[r²SCAN] added helium atom in amorphous WN, in one cell, at the highest saddle of the easiest endless path, with nearby atoms W 1.90, W 2.03, N 2.11, N 2.17 Å away (remark: a learned potential made the glass; no mode is imaginary here, as the unstable one also moves the host): He vib. freq. (lowest of 3, fixed host) = 105 cm-1, median of the three helium vibration frequencies in the frozen-host approximation = 669 cm-1, helium vibrational wavenumber in the fixed host (highest of three modes) = 810 cm-1
[r²SCAN] added helium atom in amorphous Ta4N5, in one cell, at the most stable site, with nearby atoms N 2.29, N 2.32, N 2.42, N 2.46, N 2.48, N 2.49, Ta 2.63, Ta 2.67, Ta 2.79, Ta 2.81, Ta 3.10, Ta 3.23, Ta 3.23 Å away (remark: a learned potential made the glass): He vib. freq. (lowest of 3, fixed host) = 355 cm-1, median of the three helium vibration frequencies in the frozen-host approximation = 452 cm-1, helium vibrational wavenumber in the fixed host (highest of three modes) = 557 cm-1